Computed values

## MnFe2Pt2Ni5 [P4mm, #99], Ga-on-Ni substitution (site 5 of 5), 5% Ga
DFT (r2SCAN) results
density of states within about 0.4 eV of the Fermi level: 0.824 states/eV per atom
spin polarisation near the Fermi level: -53.30 %
net spin moment of the cell: 53.05 μB
largest spin moment on one atom: 3.600 μB

## NiAg3In6 [P3m1, #156], neutral Ag vacancy (site 3 of 3), 30-atom cell
WC results
density of states within about 0.4 eV of the Fermi level: 0.354 states/eV per atom

## In2B2As3Sb [Cm, #8]
WC results
density of states within about 0.4 eV of the Fermi level: 0.163 states/eV per atom

## MgIrNiGa [F-43m, #216], Pd-on-Ni substitution, 1 in 8
DFT (r2SCAN) results
density of states within about 0.4 eV of the Fermi level: 0.382 states/eV per atom

## Ti2Si [I4/mcm, #140], Zn-on-Si substitution, 1 in 8
r²SCAN+D3(BJ)-ATM results
density of states within about 0.4 eV of the Fermi level: 0.687 states/eV per atom

## YPd6Ga4 [P-6m2, #187], Hg-on-Ga substitution (9-fold site), 1 in 12
vdW-DF3-opt1 results
density of states within about 0.4 eV of the Fermi level: 0.408 states/eV per atom

## Fe2NiP [P1, #1]
hybrid DFT (HSE06) results
density of states within about 0.4 eV of the Fermi level: 0.345 states/eV per atom
spin polarisation near the Fermi level: -34.60 %
largest spin moment on one atom: 3.058 μB

## Pt2Al3 [P-3m1, #164], Hg-on-Al substitution (6-fold site), 1 in 18
DFT (r2SCAN) results
density of states within about 0.4 eV of the Fermi level: 0.198 states/eV per atom

## ZrMo2N3 [P63/mcm, #193], Ru-on-Mo substitution, 1 in 12
DFT (r2SCAN) results
density of states within about 0.4 eV of the Fermi level: 0.462 states/eV per atom

## cubic V3Si, Pb-on-Si substitution, 25% Pb
DFT-PBEsol results
density of states within about 0.4 eV of the Fermi level: 1.126 states/eV per atom

## Ti2In [I4/mmm, #139], Zr-on-Ti substitution, 1 in 18
hybrid DFT (HSE06) results
remark: doubtful: it relaxed to a cell whose proportions differ from the given one's by over 8%
density of states within about 0.4 eV of the Fermi level: 0.543 states/eV per atom

## VCu5 [P2/m, #10]
DFT (LDA) results
density of states within about 0.4 eV of the Fermi level: 0.786 states/eV per atom
spin polarisation near the Fermi level: 22.27 %
largest spin moment on one atom: 1.483 μB

## HfTi2Ga2 [P4/mbm, #127], Hg-on-Ga substitution, 25% Hg
AM05 results
density of states within about 0.4 eV of the Fermi level: 1.075 states/eV per atom

## Pt4Cu3 [R3, #146]
DFT (r2SCAN) results
density of states within about 0.4 eV of the Fermi level: 0.747 states/eV per atom

## Ag9Ge2O8I [C2/m, #12]
DFT-PBEsol results
density of states within about 0.4 eV of the Fermi level: 0.266 states/eV per atom

## Zr7C2N5 [C2/m, #12], neutral Zr vacancy (site 4 of 4), 42-atom cell
DFT-PBEsol results
density of states within about 0.4 eV of the Fermi level: 0.262 states/eV per atom